First-principles data

Within an optimally tuned hybrid (PBE-based, with a spin-orbit correction), KNaCuAsS<sub>4</sub> (space group I-4) is found to have a calculated excess of the least direct gap over the band gap, by the optimally tuned hybrid of 0.12 eV.
Within an optimally tuned hybrid (PBE-based, with a spin-orbit correction), ZnAl2SiAs4 (space group I-4) is found to have a calculated excess of the least direct gap over the band gap, by the optimally tuned hybrid of 0.00 eV.
ordered Ga<sub>0.5</sub>Al<sub>0.5</sub>SiAs (space group P6<sub>3</sub>mc) was studied in an optimally tuned hybrid (PBE-based, with a spin-orbit correction), where its calculated excess of the least direct gap over the band gap, by the optimally tuned hybrid equals 0.15 eV.
Within an optimally tuned hybrid (PBE-based), Be2VN3 (space group Cmc21) is found to have a calculated excess of the least direct gap over the band gap, by the optimally tuned hybrid of 0.12 eV, a tuned share of exact exchange at short range of 16.9 % and a spread of the Wannier function that it's tuned on of 1.59 Å².
ordered Mg<sub>0.5</sub>Zn<sub>0.5</sub>SiP<sub>2</sub> (space group P2<sub>1</sub>) was studied in an optimally tuned hybrid (PBE-based, with a spin-orbit correction), where its calculated excess of the least direct gap over the band gap, by the optimally tuned hybrid equals 0.00 eV.
Within an optimally tuned hybrid (PBE-based), Mg<sub>6</sub>(NO<sub>3</sub>)(OH)<sub>7</sub>F<sub>4</sub> (space group P2<sub>1</sub>) is found to have a calculated excess of the least direct gap over the band gap, by the optimally tuned hybrid of 0.16 eV, a tuned share of exact exchange at short range of 41.6 % and a spread of the Wannier function that it's tuned on of 0.79 Å².
RbLaIn<sub>4</sub>I<sub>8</sub> (space group I-4) was studied in an optimally tuned hybrid (PBE-based, with a spin-orbit correction), where its calculated excess of the least direct gap over the band gap, by the optimally tuned hybrid equals 0.20 eV.
Within an optimally tuned hybrid (PBE-based, with a spin-orbit correction), AgScO<sub>2</sub> (space group Pna2<sub>1</sub>) is found to have a calculated excess of the least direct gap over the band gap, by the optimally tuned hybrid of 0.28 eV.
Within an optimally tuned hybrid (PBE-based, with a spin-orbit correction), Ba4Al6O13 (space group I-43m) is found to have a calculated excess of the least direct gap over the band gap, by the optimally tuned hybrid of 0.02 eV.
ordered BeTe<sub>0.8</sub>S<sub>0.2</sub> (space group Cc) was studied in an optimally tuned hybrid (PBE-based, with a spin-orbit correction), where its calculated excess of the least direct gap over the band gap, by the optimally tuned hybrid equals 0.54 eV.
Within an optimally tuned hybrid (PBE-based), (SF<sub>3</sub>)(BF<sub>4</sub>) (space group R3) is found to have a calculated excess of the least direct gap over the band gap, by the optimally tuned hybrid of 0.15 eV, a tuned share of exact exchange at short range of 50.6 % and a spread of the Wannier function that it's tuned on of 1.34 Å².
Sr2Br3F13 (space group P-1) was studied in an optimally tuned hybrid (PBE-based, with a spin-orbit correction), where its calculated excess of the least direct gap over the band gap, by the optimally tuned hybrid equals 0.00 eV.
La<sub>2</sub>BeSiO<sub>6</sub> (space group Fm-3m) was studied in an optimally tuned hybrid (PBE-based, with a spin-orbit correction), where its calculated excess of the least direct gap over the band gap, by the optimally tuned hybrid equals 0.00 eV.
Within an optimally tuned hybrid (PBE-based, with a spin-orbit correction), PtSe<sub>2</sub> (space group R-3m) is found to have a calculated excess of the least direct gap over the band gap, by the optimally tuned hybrid of 0.34 eV.
Within an optimally tuned hybrid (PBE-based, with a spin-orbit correction), ordered Cd<sub>0.5</sub>Zn<sub>0.5</sub>Se<sub>0.5</sub>S<sub>0.5</sub> (space group R3m) is found to have a calculated excess of the least direct gap over the band gap, by the optimally tuned hybrid of 0.00 eV.
PbYBiZrO6 (space group Pc) was studied in an optimally tuned hybrid (PBE-based, with a spin-orbit correction), where its calculated excess of the least direct gap over the band gap, by the optimally tuned hybrid equals 0.08 eV.
Within an optimally tuned hybrid (PBE-based, with a spin-orbit correction), YScO<sub>2</sub>(O<sub>2</sub>) (space group Cm) is found to have a calculated excess of the least direct gap over the band gap, by the optimally tuned hybrid of 0.19 eV.
2H-SiC (space group P6<sub>3</sub>mc) was studied in an optimally tuned hybrid (PBE-based), where its calculated excess of the least direct gap over the band gap, by the optimally tuned hybrid equals 1.90 eV, its tuned share of exact exchange at short range equals 25.0 % and its spread of the Wannier function that it's tuned on equals 1.99 Å².
Within an optimally tuned hybrid (PBE-based), CaBeO<sub>2</sub> (space group P3<sub>1</sub>21) is found to have a calculated excess of the least direct gap over the band gap, by the optimally tuned hybrid of 0.20 eV, a tuned share of exact exchange at short range of 32.2 % and a spread of the Wannier function that it's tuned on of 1.05 Å².
Cu<sub>4</sub>Re<sub>6</sub>Te<sub>3</sub>S<sub>8</sub> (space group R-3c) was studied in an optimally tuned hybrid (PBE-based, with a spin-orbit correction), where its calculated excess of the least direct gap over the band gap, by the optimally tuned hybrid equals 0.00 eV.
Be3SiAs2Te2 (space group P-4m2) was studied in an optimally tuned hybrid (PBE-based, with a spin-orbit correction), where its calculated excess of the least direct gap over the band gap, by the optimally tuned hybrid equals 0.03 eV.
Zn2GeS4 (space group I-4) was studied in an optimally tuned hybrid (PBE-based, with a spin-orbit correction), where its calculated excess of the least direct gap over the band gap, by the optimally tuned hybrid equals 0.00 eV.
In4AsP3 (space group P63mc) was studied in an optimally tuned hybrid (PBE-based, with a spin-orbit correction), where its calculated excess of the least direct gap over the band gap, by the optimally tuned hybrid equals 0.00 eV.